compound, symmetry, case, theory, remark, surface energy per unit area [J/m²]
Cs3KNa2Y2(O2)F10, Immm, (112) surface, r2SCAN+rVV10, perhaps lowered by a distortion, 0.49
SrGe₈O₂(101̄2), P3̄m1, -, r2SCAN, -, 1.05
Li2Pd2H3, Cmmm, (110) surface, r2SCAN, -, 0.96
Ga₅ZnTa₂(001), P4̄m2, -, r2SCAN, -, 1.53
V3MoN4, P-6m2, (30-31) surface, r2SCAN, -, 2.93
ScTlSe₂(0001), R3̄m, another cut, r2SCAN+rVV10, may be polar, 0.82
AgGaSi2P4, I-42m, (110) surface, r2SCAN+rVV10, may be polar, 0.94
RuMoGe(110), F4̄3m, -, r2SCAN+rVV10, -, 2.72
TaTiAgBaO₆(100), F4̄3m, -, r2SCAN, -, 1.02
Cs3PO4, Pnma, (011) surface, r2SCAN, -, 0.20
Hg₂Sc₂O(111), Fd3̄m, -, PBEsol, -, 0.85
CoReTb(101̄1), P3m1, -, r2SCAN, -, 1.92
Ca₂Tl₂O₅(101), C2/m, -, r2SCAN, -, 1.03
FeWSi(331), F4̄3m, no spin, r2SCAN, may be polar, 3.26